Calculated properties

DFT-HSE06 run on CsSrCl3 [P4/mbm], (100) surface, 7.8 Å film finished: electron affinity = 1.56 eV
LAK run on rhombohedral PbAt₂ [R3̄m], free-standing 2D crystal, 1 layer finished: electron affinity = 3.68 eV
r2SCAN+D3(BJ) run on NaSO4 [P-1], (001) surface, 17.3 Å film finished: electron affinity = 3.15 eV
DFT-r2SCAN run on Sr2Pb [Pnma], (001) surface, 10.1 Å film finished: electron affinity = 2.44 eV
rSCAN run on orthorhombic NaLiTe [Pnma], (010)-oriented surface, 9.1 Å film finished: electron affinity = 2.31 eV
DFT-PBEsol run on tetragonal TiNbO₄ [I4₁md], (110)-oriented surface, 9.4 Å film finished: electron affinity = 4.63 eV
r2SCAN+D3(BJ) run on Sr2CeO4 [Pbam], (100) surface, 15.2 Å film finished: electron affinity = 2.76 eV
DFT-HSE06 run on orthorhombic Cd₄HgS₃Se₂ [Imm2], (100)-oriented surface, 8.4 Å film finished: electron affinity = 4.15 eV
DFT-PBEsol run on tetragonal SrCu₂SiS₄ [I4̄2m], (100)-oriented surface, 12.3 Å film finished: electron affinity = 3.27 eV
DFT-HSE06 run on orthorhombic RbSr₂TaO₅ [Immm], (010)-oriented surface, 6.2 Å film finished: electron affinity = 2.18 eV
DFT (LDA) run on pyrite-type SiN₂, (110)-oriented surface, 6.3 Å film finished: electron affinity = 5.25 eV
r2SCAN+D3(BJ) run on monoclinic ZrICl [C2/m], free-standing 2D crystal, 1 layer finished: electron affinity = 3.52 eV
HISS+SOC run on tetragonal CsNaHgTe₂ [I4̄m2], (100)-oriented surface, 11.9 Å film finished: electron affinity = 3.32 eV
TASK run on trigonal CdI₂ [P3̄m1], free-standing 2D crystal, 2 layers finished: electron affinity = 3.24 eV
vdW-DF2 run on Ba2ThAg2Se5 [C2/m], (100) surface, 6.3 Å film finished: electron affinity = 3.49 eV
DFT-r2SCAN run on monoclinic ScBiO₃ [P2₁/c], (001)-oriented surface, 11.3 Å film finished: electron affinity = 2.29 eV
r2SCAN+rVV10 run on Cs2SnHg2Te4 [C2/m], (010) surface, 9.4 Å film finished: electron affinity = 2.99 eV
MGGAC run on tetragonal CsAlTe₂ [I4/mcm], (100)-oriented surface, 4.5 Å film finished: electron affinity = 2.17 eV
N12 run on orthorhombic-I HfO₂ [Pbca], (010)-oriented surface, 15.0 Å film finished: electron affinity = 3.12 eV [experiment: HfO2 (phase not stated): electron affinity 2.5 eV]
DFT-r2SCAN run on monoclinic CaV₂O₆ [C2/c], (001)-oriented surface, 11.1 Å film finished: electron affinity = 4.09 eV
MS1 run on orthorhombic InCrS₃ [Cmc2₁], free-standing 2D crystal, 1 layer finished: electron affinity = 4.59 eV
r2SCAN+D3(BJ) run on In5AlAs6 [P31m], (10-10) surface, 19.1 Å film finished: electron affinity = 4.10 eV
DFT-HSE06 run on orthorhombic TlHgCl₃ [Pnma], (010)-oriented surface, 6.4 Å film finished: electron affinity = 3.24 eV
r2SCAN+D3(BJ)-ATM run on hexagonal BaZnSi [P6₃/mmc], (112̄0)-oriented surface, 8.6 Å film finished: electron affinity = 2.86 eV